DFT results

1. tolbachite (CuCl2): HSE06+D3 calculated Eg 2.86 eV
2. Au4Ga2Ge7 in Amm2: r²SCAN cell volume per atom 21.3 Å³ per atom
3. Lu3SiC in Cmcm, orthorhombic: r²SCAN heat of formation -0.62 eV atom⁻¹
4. Pt2Se3 in R-3m: r²SCAN+rVV10 heat of formation -0.40 eV atom⁻¹
5. (100)-oriented Al2Sr3Li2ON4 surface in P21/c, monoclinic: r²SCAN E_surf 1.09 J/m²
6. TiAu3NaTe4 in P-43m, cubic: HSE06 calculated Eg^dir 1.83 eV
7. CaSnF6 in P21/c, (001) surface: HSE06, as a correction to r²SCAN+rVV10 IP_HSE06 11.82 eV, E_vac − EC (HSE06) 3.91 eV
8. HfZrO4 in P21: HSE06 calculated Eg 5.71 eV
9. (-112)-oriented HfSc2O5 surface in P-1, triclinic, against: GaAs: band alignment (HSE06, as a correction to r²SCAN) conduction-band discontinuity ΔEC with respect to GaAs (HSE06 hybrid functional) 2.14 eV, HSE06 VBO for holes coming from GaAs 2.22 eV, HSE06 limiting barrier height from GaAs at the most stable surface 2.14 eV
10. IrBa2 in P-3m1, trigonal: r²SCAN+rVV10 calculated Eg 0.00 eV
11. RbBa7Sc4Nb4O24 in Cm, (001) surface: r²SCAN (remark: may be polar) E_surf 1.14 J/m²
12. Ti3La4O12 in P-1, triclinic: r²SCAN D_calc 5.93 g/cm3, atomization energy per atom 6.96 eV atom⁻¹